Calculated properties

r2SCAN+rVV10 run on Cd14GeSe16 in Cm finished: net magnetic moment μ = 0.0 μB per atom
r2SCAN+rVV10 run on CuScS2 in P-3m1 finished: net magnetic moment μ = 0.0 μB per atom
r2SCAN run on ZnLa4Li3SbO4Te3 in Cm finished: net magnetic moment μ = 0.0 μB per atom
r2SCAN+rVV10 run on Zr5Y3CsN9 in P3m1 finished: net magnetic moment μ = 0.0 μB per atom
r2SCAN run on LaYPd5Si2 in P4/mmm finished: net magnetic moment μ = 0.0 μB per atom
r2SCAN run on AuMg2O2Cl in R-3m finished: net magnetic moment μ = 0.0 μB per atom
r2SCAN0 run on Ca15CuO16 in Immm (remark: the magnetic order is undecided) finished: net magnetic moment μ = 0.0 μB per atom
r2SCAN+rVV10 run on Ga6YSb3Se6 in P6_3mc finished: net magnetic moment μ = 0.0 μB per atom